Simulation summary

| formula | symmetry | case | theory | remark | result |
|---|---|---|---|---|---|
| HfZrO4 | Pc | Sr-Sr pair (Sr_Hf–Sr_Hf), spin-1/2 center of approximate C1 symmetry in the -1 charge state, polar o-phase, Hf and Zr ordered on alternate (001) planes | r²SCAN on HSE06 geometries | this charge is never the stable one | integrated spin density summed over all Hf sites -0.02 electrons; integrated spin density summed over all O sites 1.00 electrons; integrated spin density summed over all Sr sites 0.03 electrons; integrated spin density summed over all Zr sites 0.00 electrons |
| HfO2 | Pca21 | Mg on Hf's site next to Ti on Hf's site, charge -1, spin 1/2, about C1 symmetry | DD-PBE0 on HSE06 geometries | this charge is never the stable one; the electron may be partly the host's own | integrated spin density summed over all Hf sites -0.02 electrons; integrated spin density summed over all Mg sites -0.01 electrons; integrated spin density summed over all O sites 1.03 electrons; integrated spin density summed over all Ti sites 0.00 electrons |